First-principles data

- diffusion of the pair of substitutional Ta and a vacancy on Ti sites in bulk C54 TiSi2: RPBE (remark: not checked against measurements) migration barrier Em 4.71 eV